We ran hybrid DFT (HSE06) on aluminum substituting for indium (site 2 of 2) in monoclinic Ni₆In₂SnSb [P2, No. 3] (1 in 6) and found that its density of states N(E) averaged over approximately EF ± 0.4 eV is 0.385 states/eV per atom.
When Ta2WMoSe8 [P3m1] is calculated with r2SCAN+D3(BJ), the density of states N(E) averaged over approximately EF ± 0.4 eV is 0.355 states/eV per atom.
When a neutral vacancy on the scandium sublattice (site 3 of 3) in tetragonal Sc₅CuZn₄ [P4/mmm, No. 123] (40-atom cell) is calculated with r2SCAN+rVV10, the density of states N(E) averaged over approximately EF ± 0.4 eV is 0.709 states/eV per atom.
When a neutral vacancy on the strontium sublattice in tetragonal Sr₂Pd₄AuGa₃ [P4̄m2, No. 115] (30-atom cell) is calculated with DFT-PBEsol, the density of states N(E) averaged over approximately EF ± 0.4 eV is 0.440 states/eV per atom.
We ran mBEEF on a neutral vacancy on the aluminum sublattice in tetragonal TiAl₂ [I4/mmm, No. 139] (27-atom cell) and found that its density of states N(E) averaged over approximately EF ± 0.4 eV is 0.616 states/eV per atom.
We ran DFT-PBEsol on silver substituting for gold (12-fold site) in orthorhombic Sr₂Pd₅Au₅ [Pmmm, No. 47] (1 in 10) and found that its density of states N(E) averaged over approximately EF ± 0.4 eV is 0.466 states/eV per atom.
We ran hybrid DFT (HSE06) on bismuth substituting for manganese in rock salt manganese mononitride (1 in 16) (remark: not the ground state) and found that its density of states N(E) averaged over approximately EF ± 0.4 eV is 0.206 states/eV per atom, its spin polarisation in the vicinity of the Fermi level is 95.93 % and its maximum local spin moment is 3.947 Bohr magnetons.
We ran DFT-PBEsol on phosphorus substituting for carbon in tetragonal Ni₆Zn₂C [P4/mmm, No. 123] (1 in 4) and found that its density of states N(E) averaged over approximately EF ± 0.4 eV is 0.680 states/eV per atom.